Simulation summary

orthorhombic Cu(AsF6)F (Imma, no. 74) | r²SCAN | mean phonon frequency (Cu) 201 cm-1 | mean phonon frequency (As) 345 cm-1 | mean phonon frequency (F) 344 cm-1